Simulation summary

Formula; Space group; System; Functional; Calculated direct gap Eg,dir [eV]
GeSi2O6; C222; +3.6% biaxial strain in the (100) plane, other dimensions held; PBE0@PBE; 6.777